Simulation summary

Task: estimate the r2SCAN+rVV10 result for RbKSnSe2S (No. 2).
Answer: heat of formation -1.1 eV per atom

Task: estimate the r2SCAN meta-GGA result for Y6Ag3Al (No. 11).
Answer: NN Y–Ag separation 2.81 angstrom and NN Y–Al separation 3.03 angstrom

Task: estimate the HSE06 hybrid DFT result for zinc chromate (No. 14).
Answer: computed E_gap 3.6 eV

Task: estimate the HSE06 hybrid DFT result for KIrIO6 (No. 149).
Answer: computed E_gap 1.6 eV

Q: What does HSE06 hybrid DFT give for CdMnI4 (No. 12)?
A: The computed E_gap is 2.9 eV.

Task: estimate the r2SCAN meta-GGA result for BaSr2F6 (No. 139).
Answer: absolute value of the nuclear quadrupole coupling constant of strontium 9.67 MHz and highest pure quadrupole resonance frequency of strontium 1.61 MHz

Task: estimate the r2SCAN+rVV10 shifted to the HSE06 gap result for SrY2Te4 (No. 63).
Answer: refractive index for 589 nm light polarised parallel to the a-axis 3.15, b-axis refractive index at 589 nm 3.08 and refractive index nc at 589 nm 3.10

Q: What does r2SCAN+rVV10 give for C8H8B2F4 (P21/c)?
A: The C11 is 16.6 GPa, the C12 is 12.9 GPa, the C13 is 10.9 GPa, the C22 is 17.6 GPa, the C23 is 10.3 GPa and the C33 is 18.8 GPa.